Computed values

| crystal | symmetry | case | method | MLIP-BTE average phonon linewidth normalized by frequency at 300 K [%] | MLIP-BTE fraction of phonon thermal conductivity arising from intermode tunneling at 300 K [%] | MLIP-BTE ratio of four-phonon to total scattering for heat-conducting modes at T = 300 K [%] | cutoff MFP giving half of the total lattice thermal conductivity at 300 K by the BTE with a machine-learned force field [nm] |
|---|---|---|---|---|---|---|---|
| CaV3O8 | P21/m | temperature: 300, grain: 50 | Boltzmann equation in PET-OMat, on a structure that the potential relaxed and DFT didn't | 4.09 | 21.87 | 10.9 | 5.8 |